## WGeSi (space group I4mm), (110) surface, 4.6 Å film
PBE results
N(E) within ~0.2 eV of E_F: 0.887 states/eV per atom

## MnBi intermetallic (space group P6_3/mmc, hexagonal)
WC results
N(E) within ~0.2 eV of E_F: 0.475 states/eV per atom
average v_F: 5.583 10⁵ m/s
spin polarization ratio near the Fermi energy: 1.35 %
largest single-site spin moment (m_max): 3.535 μ_B
observed: ordered moment 4 μB (low-temperature phase, NiAs type, for Mn, 10 K, neutron diffraction)

## Ti3In intermetallic, (0001) thin film, t ≈ 7 Å, outermost In atoms replaced with Hf
r2SCAN+rVV10 results
N(E) within ~0.2 eV of E_F: 1.207 states/eV per atom
spin polarization ratio near the Fermi energy: 23.68 %
largest single-site spin moment (m_max): 0.785 μ_B

## NbZrCN (space group R3m, rhombohedral), (11-20) surface, film thickness 9.6 Å
r2SCAN results
remark: doubtful
N(E) within ~0.2 eV of E_F: 0.263 states/eV per atom

## TiVO4 (space group P-421m), (100) surface, 6.8 Å film
r2SCAN results
remark: doubtful
N(E) within ~0.2 eV of E_F: 0.212 states/eV per atom
spin polarization ratio near the Fermi energy: 99.04 %

## vanadium niobium nitride VNbN2 (space group P3m1, trigonal), (11-20) surface, film thickness 7.8 Å
PBEsol results
N(E) within ~0.2 eV of E_F: 0.562 states/eV per atom

## HfZrSi2 (space group P21/c), (100) surface, 12.2 Å film
PBE results
N(E) within ~0.2 eV of E_F: 0.465 states/eV per atom

## NiCu4 intermetallic (space group C2/m, monoclinic), (100) surface, film thickness 3.6 Å
LDA results
remark: doubtful
N(E) within ~0.2 eV of E_F: 0.642 states/eV per atom

## tantalum boride Ta3B2, (100) thin film, t ≈ 9 Å, outermost Ta atoms replaced with V
LDA results
N(E) within ~0.2 eV of E_F: 0.651 states/eV per atom

## HfZr, (11-20) film, about 8 Å thick
LDA results
remark: doubtful
N(E) within ~0.2 eV of E_F: 0.973 states/eV per atom

## Au2Cu intermetallic (space group P-3m1, trigonal), (0001) surface, film thickness 6.7 Å
r2SCAN results
remark: doubtful
N(E) within ~0.2 eV of E_F: 0.306 states/eV per atom

## ordered Ta0.25Nb0.75 (space group Fm-3m, cubic), (110) surface, film thickness 9.3 Å
PBE results
N(E) within ~0.2 eV of E_F: 1.238 states/eV per atom

## cubic TiH2, (111) surface, film thickness 10.2 Å
optB88-vdW results
N(E) within ~0.2 eV of E_F: 0.743 states/eV per atom

## SnCu intermetallic, (10-10) thin film, t ≈ 7 Å, outermost Sn atoms replaced with Bi
AM05 results
remark: doubtful
N(E) within ~0.2 eV of E_F: 0.282 states/eV per atom

## Al2CS (space group R-3m, rhombohedral)
PBE+D4 results
remark: doubtful
N(E) within ~0.2 eV of E_F: 0.034 states/eV per atom

## TaNbAl6 (space group C2/m), (010) surface, 9.6 Å film
vdW-DF results
N(E) within ~0.2 eV of E_F: 0.436 states/eV per atom